Computed values

InAsS₄ in I-4 | r²SCAN+rVV10, without spin-orbit coupling, averaged at 300 K, over all directions | average effective mass of holes: 1.20 m_e
Mg2GaPN4 in Pmn21 | r²SCAN+rVV10, without spin-orbit coupling, averaged at 300 K, over all directions | average effective mass of holes: 1.82 m_e
ordered Mg₀.₅Cd₀.₅Se in Pna2₁ | r²SCAN+rVV10, without spin-orbit coupling, averaged at 300 K, over all directions | average effective mass of holes: 1.57 m_e
Bi₁₅ScO₂₄ in Pm | r²SCAN, averaged at 300 K, over all directions | average effective mass of holes: 3.51 m_e
M-fergusonite samarium niobate | r²SCAN+rVV10, averaged at 300 K | average effective mass of holes: 2.08 m_e
Te2O5 in P21 | r²SCAN+rVV10, averaged at 300 K | average effective mass of holes: 3.63 m_e
Sc2Ti2O7 in C2/m | r²SCAN+rVV10, without spin-orbit coupling, averaged at 300 K, over all directions | average effective mass of holes: 1.82 m_e
orthorhombic strontium stannate in Pnma | r²SCAN, without spin-orbit coupling, averaged at 300 K, over all directions | average effective mass of holes: 2.06 m_e
cesium tetraperoxotungstate in P2₁/c | r²SCAN+rVV10, averaged at 300 K | average effective mass of holes: 33.88 m_e
PrMnO₄ in I4₁/amd | r²SCAN+rVV10, without spin-orbit coupling, averaged at 300 K, over all directions | average effective mass of holes: 3.65 m_e
RbK₂ScV₂O₈ in P-3m1 | r²SCAN+rVV10, averaged at 300 K | average effective mass of holes: 2.92 m_e
Ba₃Hf₂O₇ in I4/mmm | r²SCAN, averaged at 300 K, over all directions | average effective mass of holes: 2.74 m_e
Au₂SiO₃ in P2₁2₁2₁ | r²SCAN, averaged at 300 K, over all directions | average effective mass of holes: 1.38 m_e
TiGeO₃ in R-3 | r²SCAN, averaged at 300 K, over all directions | average effective mass of holes: 0.61 m_e
Ca₄ZnO₅ in C2/m | r²SCAN, averaged at 300 K, over all directions | average effective mass of holes: 2.74 m_e
tetragonal strontium nickel molybdate | r²SCAN+U+rVV10, without spin-orbit coupling, averaged at 300 K, over all directions | average effective mass of holes: 2.78 m_e